{"formula": "dissociative ionization of gaseous ZrClI into ZrI + Cl⁺ + 2 e⁻ by electron impact", "xc": "CCSD(T)//ωB97X-D3(BJ)", "remark": "not checked against measurements; a ground state's spin is unsure", "thermodynamic threshold (T = 0 K) [eV]": 18.32}
{"formula": "gas-phase dissociative ionization e⁻ + Ir(acac)3 → Ir(acac)2 + acac⁺ (rearranged) + 2 e⁻", "case": "acac: acetylacetonato", "xc": "r²SCAN-D4//ωB97X-D3(BJ)", "remark": "not checked against measurements", "thermodynamic threshold (T = 0 K) [eV]": 11.80}
{"formula": "the gas-phase dissociative electron attachment e⁻ + AsMe3 → AsMe2 + CH3⁻", "xc": "ωB97M-V//ωB97X-D3(BJ)", "remark": "not checked against measurements", "thermodynamic threshold (T = 0 K) [eV]": 2.69}
{"formula": "gas-phase DEA reaction AuCl(PH₃) + e⁻ → Au(PH₃)⁻ + Cl", "xc": "CCSD(T)//ωB97X-D3(BJ)", "remark": "not checked against measurements", "thermodynamic threshold (T = 0 K) [eV]": 2.81}
{"formula": "dissociative electron attachment to gas-phase Sn(O)H yielding H⁻ and SnO", "xc": "ωB97M-V//ωB97X-D3(BJ)", "remark": "not checked against measurements", "thermodynamic threshold (T = 0 K) [eV]": 0.07}
{"formula": "reaction Sn(SH)₃(g) + e⁻ → Sn(SH)₂⁺(g) + SH(g) + 2e⁻", "xc": "ωB97M-V//ωB97X-D3(BJ)", "remark": "not checked against measurements", "thermodynamic threshold (T = 0 K) [eV]": 10.06}
{"formula": "the gas-phase dissociative ionization e⁻ + InMe(nBu) → In(nBu) + CH3⁺ + 2 e⁻", "xc": "r²SCAN-D4//ωB97X-D3(BJ)", "remark": "not checked against measurements", "thermodynamic threshold (T = 0 K) [eV]": 11.29}
{"formula": "gas-phase DI channel e⁻ + HCO → 2e⁻ + CO⁺ + H", "xc": "ωB97M-V//ωB97X-D3(BJ)", "remark": "not checked against measurements", "thermodynamic threshold (T = 0 K) [eV]": 14.83}
{"formula": "the gas-phase dissociative electron attachment e⁻ + SnF3Cl → SnF2Cl + F⁻", "xc": "CCSD(T)//ωB97X-D3(BJ)", "remark": "not checked against measurements", "thermodynamic threshold (T = 0 K) [eV]": 1.36}
{"formula": "the gas-phase ion-pair formation e⁻ + SbO(OH) → Sb(OH)⁺ + O⁻ + e⁻", "xc": "PBE0-D3(BJ)//ωB97X-D3(BJ)", "remark": "not checked against measurements", "thermodynamic threshold (T = 0 K) [eV]": 11.26}
{"formula": "gas-phase DI channel e⁻ + TiI₄ → 2e⁻ + TiI₃⁺ + I", "xc": "PBE0-D3(BJ)//ωB97X-D3(BJ)", "remark": "not checked against measurements; includes a large, rough spin-orbit shift", "thermodynamic threshold (T = 0 K) [eV]": 10.73}
{"formula": "the gas-phase ion-pair formation e⁻ + TiCl3(OH) → TiCl2(OH)⁺ + Cl⁻ + e⁻", "xc": "r²SCAN-D4//ωB97X-D3(BJ)", "remark": "not checked against measurements", "thermodynamic threshold (T = 0 K) [eV]": 8.87}
{"formula": "dissociative electron attachment to gas-phase MoHCl₄ yielding Cl⁻ and MoHCl₃", "xc": "r²SCAN-D4//ωB97X-D3(BJ)", "remark": "not checked against measurements", "thermodynamic threshold (T = 0 K) [eV]": -1.05}
{"formula": "gas-phase ion-pair formation e⁻ + MoCpH(CO) → MoCp(CO)⁺ + H⁻ + e⁻", "xc": "ωB97M-V//ωB97X-D3(BJ)", "remark": "not checked against measurements", "thermodynamic threshold (T = 0 K) [eV]": 8.35}
{"formula": "the gas-phase dissociative ionization e⁻ + GaMe2I → GaMe2⁺ + I + 2 e⁻", "xc": "r²SCAN-D4//ωB97X-D3(BJ)", "remark": "not checked against measurements", "thermodynamic threshold (T = 0 K) [eV]": 9.42}
{"formula": "gas-phase dissociative electron attachment e⁻ + CNMe → CN + CH3⁻", "case": "parent molecule: methyl isocyanide", "xc": "PBE0-D3(BJ)//ωB97X-D3(BJ)", "remark": "not checked against measurements", "thermodynamic threshold (T = 0 K) [eV]": 4.44}
{"formula": "gas-phase dissociative ionization e⁻ + Al(NEt2) → Al⁺ + NEt2 + 2 e⁻", "xc": "ωB97M-V//ωB97X-D3(BJ)", "remark": "not checked against measurements", "thermodynamic threshold (T = 0 K) [eV]": 9.39}
{"formula": "the gas-phase ion-pair formation e⁻ + LuMe3 → LuMe2⁺ + CH3⁻ + e⁻", "xc": "CCSD(T)//ωB97X-D3(BJ)", "remark": "not checked against measurements", "thermodynamic threshold (T = 0 K) [eV]": 8.70}
{"formula": "gas-phase DEA reaction WClBr₃ + e⁻ → WBr₃⁻ + Cl", "xc": "ωB97M-V//ωB97X-D3(BJ)", "remark": "not checked against measurements", "thermodynamic threshold (T = 0 K) [eV]": 1.73}
{"formula": "gas-phase dissociative ionization e⁻ + BMe3(NH3) → BMe3⁺ + NH3 + 2 e⁻", "xc": "PBE0-D3(BJ)//ωB97X-D3(BJ)", "remark": "not checked against measurements", "thermodynamic threshold (T = 0 K) [eV]": 10.18}
{"formula": "gas-phase dissociative electron attachment e⁻ + Ga(vinyl)3 → Ga(vinyl)2⁻ + C2H3", "xc": "PBE0-D3(BJ)//ωB97X-D3(BJ)", "remark": "not checked against measurements", "thermodynamic threshold (T = 0 K) [eV]": 2.33}
{"formula": "reaction Zr(SH)₃(g) + e⁻ → Zr(SH)₂⁺(g) + SH⁻(g) + e⁻", "xc": "CCSD(T)//ωB97X-D3(BJ)", "remark": "not checked against measurements", "thermodynamic threshold (T = 0 K) [eV]": 8.61}
{"formula": "electron-induced dipolar dissociation of gaseous Ni(O)H into O⁻ and NiH⁺", "xc": "r²SCAN-D4//ωB97X-D3(BJ)", "remark": "not checked against measurements; a ground state's spin is unsure", "thermodynamic threshold (T = 0 K) [eV]": 10.58}
{"formula": "gas-phase dissociative ionization e⁻ + ReO(NMe2) → ReO⁺ + NMe2 + 2 e⁻", "xc": "r²SCAN-D4//ωB97X-D3(BJ)", "remark": "not checked against measurements; a ground state's spin is unsure", "thermodynamic threshold (T = 0 K) [eV]": 12.34}
{"formula": "gas-phase dissociative electron attachment e⁻ + SiHMe → SiMe + H⁻", "xc": "ωB97M-V//ωB97X-D3(BJ)", "remark": "not checked against measurements", "thermodynamic threshold (T = 0 K) [eV]": 2.50}
{"formula": "the gas-phase dissociative ionization e⁻ + SnPhCl3 → SnPhCl2 + Cl⁺ + 2 e⁻", "xc": "PBE0-D3(BJ)//ωB97X-D3(BJ)", "remark": "not checked against measurements", "thermodynamic threshold (T = 0 K) [eV]": 16.66}
{"formula": "dissociative electron attachment to gas-phase TaO(OH)₂ producing TaO(OH)⁻ and OH", "xc": "B2GP-PLYP-D3(BJ)//ωB97X-D3(BJ)", "remark": "not checked against measurements", "thermodynamic threshold (T = 0 K) [eV]": 4.41}
{"formula": "gas-phase dissociative ionization e⁻ + NiF(dmamp) → Ni(dmamp) + F⁺ + 2 e⁻", "case": "dmamp: 1-dimethylamino-2-methyl-2-propoxo", "xc": "B2GP-PLYP-D3(BJ)//ωB97X-D3(BJ)", "remark": "not checked against measurements; spin-contaminated; an electronic state is unsure", "thermodynamic threshold (T = 0 K) [eV]": 23.32}
{"formula": "dissociative ionization of gaseous C₆F₁₄ into CF₃CF₂CFCF₂CF₂CF₃ + F⁺ + 2 e⁻ by electron impact", "case": "parent molecule: perfluorohexane", "xc": "r²SCAN-D4//ωB97X-D3(BJ)", "thermodynamic threshold (T = 0 K) [eV]": 22.18}
{"formula": "the gas-phase dissociative electron attachment e⁻ + Ru(acac)2(CO)2 → Ru(acac)2(CO)⁻ + CO", "case": "acac: acetylacetonato", "xc": "PBE0-D3(BJ)//ωB97X-D3(BJ)", "remark": "not checked against measurements", "thermodynamic threshold (T = 0 K) [eV]": 0.73}
{"formula": "gas-phase dissociative ionization e⁻ + RuCpMe → RuCp + CH3⁺ + 2 e⁻", "xc": "PBE0-D3(BJ)//ωB97X-D3(BJ)", "remark": "not checked against measurements", "thermodynamic threshold (T = 0 K) [eV]": 12.87}
{"formula": "gas-phase dissociative ionization e⁻ + AlMe(acac) → Al(acac)⁺ + CH3 + 2 e⁻", "case": "acac: acetylacetonato", "xc": "PBE0-D3(BJ)//ωB97X-D3(BJ)", "remark": "not checked against measurements", "thermodynamic threshold (T = 0 K) [eV]": 8.66}